First-principles data

Within r²SCAN+rVV10, the reaction O-H* + O-Hf(NMe2)3* → (O)2Hf(NMe2)2* + HNMe2 (later ligand exchange; following O-H* + Hf(NMe2)4 → O-Hf(NMe2)3* + HNMe2; the grafted Hf is bonded to one O and one OH of the surface) on amorphous HfO2 with 6.7 OH per nm² (1.19 nm² cell) (remark: one patch of a glass that a learned potential made) is found to have a Bader charge of the reacting Hf atom at the transition state of 2.52 e and a Bader charge of the reacting N atom at the transition state of -1.23 e.